At the r2SCAN ΔSCF on r2SCAN+rVV10 geometries level, an F atom (bonded to Cl) of intact adsorbed ClF3 on clean (100)-oriented MgO surface (adsorbed at an areal density of 0.71/nm²) (remark: not checked against measurements; at best metastable, as a reacted form is lower; less sure, as electrons probably drifted into a level that the hole pulls down) shows a F 1s core-electron binding energy shift (ΔCEBE) from F attached to Cl by a bond of 1.61 Å in gaseous ClF3 of -6.35 eV and a final-state (screening) part of the F 1s shift (relative to F bonded to Cl in gaseous ClF3, 1.61 Å from its heavy neighbour) of -2.40 eV.

At the r2SCAN ΔSCF on r2SCAN+rVV10 geometries level, an F atom (in C4HF6; bonded to C; F-C 1.30 Å; one of 2 alike) of reacted hexafluorobutadiene (turned into C4HF6 (with H from the slab, on Hf and O)) on hydroxylated monoclinic HfO2(001), with 7.6 bridging OH per nm² (coverage 0.95 per nm²) (remark: not checked against measurements; other products may be lower) shows a ΔBE F 1s vs. gaseous C4F6 reference (F bonded to C, r(F–C) 1.31 Å) of -0.62 eV, an initial-state part of the F 1s shift (relative to F bonded to C in gaseous C4F6, F-C 1.31 Å) of 0.17 eV and a final-state (screening) part of the F 1s shift (relative to F bonded to C in gaseous C4F6, F-C 1.31 Å) of -0.79 eV.

At the PBEsol ΔSCF on r2SCAN+rVV10 geometries level, an F atom (bonded to Si of the surface) of reacted hexafluorobutadiene (split into C4F5 (on Si) and F (on Si)) on Si(100)-(2×1), with one H on each dimer atom (coverage 0.85 per nm²) (remark: not checked against measurements; other products may be lower) shows a ΔBE F 1s vs. gaseous C4F6 reference (F bonded to C, r(F–C) 1.35 Å) of -3.29 eV.

According to PBEsol ΔSCF on r2SCAN+rVV10 geometries, an F atom (in C4F5; bonded to C; F-C 1.37 Å; one of 3 alike) of reacted hexafluorobutadiene (split into C4F5 (on N) and F (on Si)) on amorphous Si3N4 slab terminated by NH2 (4.3 nm⁻²) and NH (4.3 nm⁻²) (adsorbed at an areal density of 0.86/nm²) (remark: not checked against measurements; one small patch, and a learned potential made the glass; the surface is metastable, as it has a lower form; other products may be lower; less sure, as electrons probably drifted into a level that the hole pulls down) has a core-level F 1s binding-energy shift (relative to F bonded to C in gaseous C4F6, a weighted mean over 6 such atoms) of -3.10 eV.

At the PBEsol ΔSCF on r2SCAN+rVV10 geometries level, an F atom (in F2HN, which has no bond to the surface; bonded to N; one of 2 alike) of reacted NF3 (split into F2HN (with H from the slab, with no bond to the surface) and F (on Ti)) on fully NH-covered TiN(111), with NH on the N sites that continue the bulk lattice (adsorbed at an areal density of 1.08/nm²) (remark: not checked against measurements; an idealized termination; other products may be lower; a charge-transfer final state, so the main line may lie higher) shows a F 1s binding energy shift relative to F bonded to N in gas-phase NF3 (work function of the adsorbate-free surface added) of -5.80 eV.